DFT results

We ran r2SCAN+rVV10 on In27P26N in F-43m and found that its average volume per atom is 25.1 Å^3/atom. When Ca5Ni2Sb in I4/mcm is calculated with r2SCAN, the average volume per atom is 27.0 Å^3/atom. When GaSb24As7S48 in Cm is calculated with r2SCAN+D4, the average volume per atom is 24.6 Å^3/atom. When Cd6SnO8 in Fm-3m is calculated with r2SCAN, the average volume per atom is 13.7 Å^3/atom.